gas-phase dissociation SnMe3Br⁺ → SnMe2Br⁺ + CH3 by ωB97M-V//ωB97X-D3(BJ) (remark: not checked against measurements) => 0 K dissociation energy 0.74 eV
gas-phase dissociation SiF3(acac)⁻ → SiF3⁻ + acac, acac: acetylacetonato by ωB97M-V//ωB97X-D3(BJ) (remark: not checked against measurements) => 0 K dissociation energy 3.46 eV
the gas-phase dissociation FeOCl2⁺ (rearranged) → FeOCl + Cl⁺ by ωB97M-V//ωB97X-D3(BJ) (remark: not checked against measurements; the double hybrid and the other functionals disagree; unsure, as CCSD(T) disagrees; a ground state's spin is unsure) => 0 K dissociation energy 5.24 eV
gas-phase dissociation WF5(NHMe)⁻ → WF5 + NHMe⁻ by ωB97M-V//ωB97X-D3(BJ) (remark: not checked against measurements) => 0 K dissociation energy 5.43 eV
gas-phase dissociation TaF4(OtBu)⁻ → TaF3(OtBu) + F⁻ by ωB97M-V//ωB97X-D3(BJ) (remark: not checked against measurements) => 0 K dissociation energy 3.45 eV
gas-phase dissociation Ta(NEt)F3⁻ → Ta(NEt)F2 + F⁻ by ωB97M-V//ωB97X-D3(BJ) (remark: not checked against measurements) => 0 K dissociation energy 3.78 eV
gas-phase dissociation GaH2(OMe)⁺ → GaH(OMe) + H⁺ by ωB97M-V//ωB97X-D3(BJ) (remark: not checked against measurements) => 0 K dissociation energy 7.46 eV
dissociation of gas-phase YOBr⁺ into YO⁺ and Br by ωB97M-V//ωB97X-D3(BJ) (remark: not checked against measurements) => 0 K dissociation energy 1.27 eV
gas-phase dissociation AlMe2(CF3)⁺ → AlMe2⁺ + CF3 by ωB97M-V//ωB97X-D3(BJ) (remark: not checked against measurements) => 0 K dissociation energy 0.29 eV
the gas-phase dissociation CF3OH⁺ → CF3 + OH⁺, parent molecule: trifluoromethanol by ωB97M-V//ωB97X-D3(BJ) (remark: not checked against measurements) => 0 K dissociation energy 5.06 eV
gas-phase dissociation Mo(EtCp)2⁺ → Mo(EtCp)⁺ (rearranged) + EtCp by ωB97M-V//ωB97X-D3(BJ) (remark: not checked against measurements) => 0 K dissociation energy 5.39 eV
gas-phase reaction HfI₂⁻ → HfI + I⁻ by ωB97M-V//ωB97X-D3(BJ) (remark: not checked against measurements) => 0 K dissociation energy 2.27 eV
dissociation of gas-phase FeH(CO)₂⁺ into Fe(CO)₂⁺ and H by ωB97M-V//ωB97X-D3(BJ) (remark: not checked against measurements; a ground state's spin is unsure; a structure keeps a stray imaginary mode) => 0 K dissociation energy 1.44 eV
gas-phase dissociation Ni(CO)2(thf)⁺ → Ni(CO)2 + THF⁺, thf: tetrahydrofuran by ωB97M-V//ωB97X-D3(BJ) (remark: not checked against measurements; the double hybrid and the other functionals disagree) => 0 K dissociation energy 3.81 eV
gas-phase dissociation SeHMe⁻ (in loosely held pieces) → SeMe⁻ + H by ωB97M-V//ωB97X-D3(BJ) (remark: not checked against measurements; the ion is at best metastable) => 0 K dissociation energy 0.98 eV
the gas-phase dissociation RuF(CO)4⁺ → Ru(CO)4 + F⁺ by ωB97M-V//ωB97X-D3(BJ) (remark: not checked against measurements) => 0 K dissociation energy 13.56 eV
gas-phase release of a singly charged hydrogen cation from InHFCl⁺ to form InFCl by ωB97M-V//ωB97X-D3(BJ) (remark: not checked against measurements) => 0 K dissociation energy 5.40 eV
the gas-phase dissociation Si(OEt)⁺ → Si⁺ + OEt by ωB97M-V//ωB97X-D3(BJ) (remark: not checked against measurements; a structure keeps a stray imaginary mode) => 0 K dissociation energy 6.51 eV
gas-phase dissociation Ge2H6⁺ → GeH3⁺ + GeH3 by ωB97M-V//ωB97X-D3(BJ) (remark: not checked against measurements) => 0 K dissociation energy 1.56 eV
gas-phase dissociation Ir(allyl)(CO)2⁺ → Ir(allyl)(CO) + CO⁺ by ωB97M-V//ωB97X-D3(BJ) (remark: not checked against measurements) => 0 K dissociation energy 8.82 eV
dissociation of SnH₃F⁻ into SnH₃⁻ and F in the gas phase by ωB97M-V//ωB97X-D3(BJ) (remark: not checked against measurements) => 0 K dissociation energy 3.34 eV
the gas-phase dissociation AlH(SiMe3)⁺ → AlH⁺ + SiMe3 by ωB97M-V//ωB97X-D3(BJ) (remark: not checked against measurements) => 0 K dissociation energy 3.71 eV
the gas-phase dissociation NbCl5(NH3)⁻ → NbCl4(NH3)⁻ + Cl by ωB97M-V//ωB97X-D3(BJ) (remark: not checked against measurements; far from the other functionals) => 0 K dissociation energy 3.54 eV
gas-phase reaction Sn(SH)₃⁻ → Sn(SH)₂⁻ + SH by ωB97M-V//ωB97X-D3(BJ) (remark: not checked against measurements) => 0 K dissociation energy 3.23 eV
gas-phase dissociation InCl2(StBu)⁺ → InCl(StBu) + Cl⁺ by ωB97M-V//ωB97X-D3(BJ) (remark: not checked against measurements) => 0 K dissociation energy 7.91 eV
gas-phase dissociation Ta(iPr)F4⁻ → TaF4 + iPr⁻ by ωB97M-V//ωB97X-D3(BJ) (remark: not checked against measurements) => 0 K dissociation energy 3.98 eV
gas-phase dissociation HfH(NMe2)2⁻ → HfH(NMe2) + NMe2⁻ by ωB97M-V//ωB97X-D3(BJ) (remark: not checked against measurements; the spin-orbit correction may lower a closed shell slightly too much) => 0 K dissociation energy 3.51 eV
dissociation of AuF₃⁻ into AuF₂⁻ and F in the gas phase by ωB97M-V//ωB97X-D3(BJ) (remark: not checked against measurements) => 0 K dissociation energy 1.99 eV
dissociation of gas-phase SbClBr⁺ into SbBr⁺ and Cl by ωB97M-V//ωB97X-D3(BJ) (remark: not checked against measurements) => 0 K dissociation energy 3.17 eV
gas-phase reaction SiCl₃I⁻ → SiCl₂I + Cl⁻ by ωB97M-V//ωB97X-D3(BJ) (remark: not checked against measurements) => 0 K dissociation energy 2.20 eV
gas-phase dissociation InF3(thf)⁺ (rearranged) → InF2(thf) + F⁺, thf: tetrahydrofuran by ωB97M-V//ωB97X-D3(BJ) (remark: not checked against measurements) => 0 K dissociation energy 12.52 eV
gas-phase dissociation Hf(NH2)(NMe2)2⁺ → Hf(NH2)(NMe2)⁺ + NMe2 by ωB97M-V//ωB97X-D3(BJ) (remark: not checked against measurements) => 0 K dissociation energy 4.39 eV